First-principles data

Within DFT (r2SCAN), Y5Ti3N8 (space group #166) (-1.6% strain applied along the [1-100] axis) is found to have a mean strain normal to the load axis of 0.343 %.
Mg2SiSe4 (space group #227) was studied in hybrid DFT (HSE06), where its computed energy band gap equals 0.9 eV.
C14H8Se2 (space group #61) was studied in HSE06+D3, where its computed energy band gap equals 3.4 eV.
Within DFT-LDA, MoCu3Co2 (space group #187) (cell parameters taken from MoRu3Co2) is found to have a net magnetic moment μ of 0.6 μB/atom.
MgHg2S3 (space group #8) (atomic ordering with Cm symmetry) was studied in hybrid DFT (HSE06), where its volumetric mass density equals 5.806 g/cc, its avg. NN distance rNN equals 2.500 angstrom, its lattice parameter a equals 7.157 angstrom, its cell parameter along the b axis equals 12.40 angstrom, its lattice parameter c equals 7.135 angstrom and its β (conventional cell) equals 109.5 deg.
Within SevenNet-0 (machine-learned potential), L12 Fe3Ga is found to have a compression modulus of 182 GPa.
Within DFT (r2SCAN), TiMnIrRu (space group #131) is found to have a volumetric mass density of 11.63 g/cc and an avg. NN distance rNN of 2.639 angstrom.
Within optB86b-vdW, SiO2 (space group I41/amd) (started as anatase) (remark: doubtful: it includes the strain energy of another functional's geometry) is found to have a total-energy difference E − E_I41/amd of 75.48 meV/atom.
Within PBEsol+DMFT, TiS2 (space group Pa-3) is found to have a largest persistent d-electron local moment in the paramagnet of 0.083 μB, a largest instantaneous d-electron local moment of 1.439 μB and a quasiparticle mass renormalization of 1.152.
Within HSEsol, CeZnIn (space group P63/mmc) (+2.25% biaxial strain in the (11-20) plane, other dimensions held) (remark: doubtful: the cells may be in different spin or electronic states, so their differences needn't come from the stated change) is found to have a net magnetic moment μ of 0.5 μB/atom.
Within WC, Ta5Fe4Co (space group #123) is found to have an electronic density of states near the Fermi level (within about 0.2 eV) of 0.822 states/eV per atom, a DOS spin polarization near EF of 48.96 % and a highest spin moment of any atom of 1.158 μB.
Sb2S7 (space group #2) (-1% equibiaxial strain in (001)) was studied in rev-vdW-DF2, where its mean atomic volume equals 25 Å^3/atom.
Within rVV10, Ta3PdNi2 (space group P4/mmm) (remark: doubtful: it includes the strain energy of another functional's geometry) is found to have an enthalpy of formation of -0.2 eV per atom.
PbGe3O8 (space group C2/m) (+0.8% uniaxial strain along [010]) was studied in DFT (PBEsol) (remark: doubtful: the gap is so narrow that the bands may be inverted), where its electron effective mass equals 0.15 m₀.
RuNiSi (space group #129) was studied in DFT (r2SCAN), where its net magnetic moment μ equals 0.5 μB/atom.
SrCrMoO6 (space group Cm) was studied in DFT (PBEsol), where its net magnetic moment μ equals 0.2 μB/atom.
Within BEEF-vdW, Li2HgSnS2Se2 (space group #42) is found to have an enthalpy of formation of -0.7 eV per atom.
Cs2SiS3 (space group #12) (+1% strain applied along the [100] axis) was studied in EV93 (remark: doubtful), where its harmonic mean of the directional hole effective masses equals 2.854 m₀.
Within DFT (PBEsol), BaSrAu2Sn (space group #44) (Imm2 atomic arrangement with 47% mixed pairs) is found to have an enthalpy of formation of -0.7 eV per atom.
Within DFT (r2SCAN), Pb2Cd2SnSe5 (space group #160) (R3m atomic arrangement with 12% mixed pairs) is found to have a mean atomic volume of 26 Å^3/atom.
VO2 (space group #58) (cell parameters taken from MnO2) was studied in LDA+U, where its electronic density of states near the Fermi level (within about 0.2 eV) equals 0.102 states/eV per atom, its DOS spin polarization near EF equals 100 % and its highest spin moment of any atom equals 1.043 μB.
C8H12 (space group #15) was studied in PBEsol+D3(BJ) (remark: doubtful), where its harmonic mean of the directional hole effective masses equals 4.870 m₀.
PbSnBi2 (space group #225) was studied in N12-SX, where its electronic density of states near the Fermi level (within about 0.2 eV) equals 0.660 states/eV per atom and its mean Fermi speed equals 10.54 10⁵ m/s.
ZrS2 (space group R-3m) was studied in DFT-LDA, where its Hill shear modulus equals 18.76 GPa, its Young's modulus (Voigt–Reuss–Hill average) equals 48.70 GPa, its elastic constant C11 equals 143.8 GPa, its elastic constant C12 equals 29.87 GPa and its elastic constant C13 equals 9.97 GPa.